With PBEsol, we obtain for SrScAu2Zn2 (C2/m) a lattice parameter along the a axis of 7.767 Å, a unit-cell parameter b of 4.462 Å, a cell length c of 7.249 Å, a ρ of 8.689 g/cm³, an average nearest-neighbour interatomic distance of 2.776 Å and a mean bond length at the Sc site for 12-fold coordination of 2.943 Å.
With PET-OMAD-S (machine-learned potential), we obtain for Nb5WMo4 (P4/mmm) a B_0 of 205 GPa.
Calculations on silver substituting for tin (Ag_Sn) in SnSb2Te4 (R-3m, no. 166) (1/4 substitution) with rVV10 yield a ΔE_sub of 0.70 eV.
Calculations on gold substituting for aluminum (Au_Al) in AlMn (P4/mmm, no. 123) (1/16 substitution) with HSE06 yield a D(E) averaged from about 0.4 eV below to about 0.4 eV above E_F of 0.403 states/eV per atom, a spin polarisation in the vicinity of the Fermi level of -40.90 %, a total spin magnetic moment of the cell of 54.75 μB and a maximum local spin moment of 3.685 μB.
With r²SCAN, we obtain for Ni8PtSi3 (P1) (close pair) (remark: doubtful: the cells may differ in a second way, such as a distortion that only some of them made, so their differences needn't come from the stated change) a pair interaction energy (negative = attractive) of -0.160 eV.
Calculations on a neutral strontium monovacancy (V_Sr) in Pd3SrSi (P4/nmm, no. 129) (cell size N_atoms = 40) with r²SCAN yield a mean radial shift ⟨Δr⟩ of the defect's first neighbours (negative if inward) of -0.030 Å and a maximum host-atom displacement of 0.068 Å.
Calculations on arsenic substituting for sulfur (As_S) in Cu2CaS2 (P-3m1, no. 164) (1/18 substitution) with HSE06 yield a calculated max. energy gap near E_F of 2.141 eV and a calculated highest occupied to lowest unoccupied eigenvalue gap of 0.000 eV.
With HSE06, we obtain for the (100) face of Ag4AuPd (C2/m, no. 12) (d_slab = 17.0 Å) an electron work function of 4.08 eV.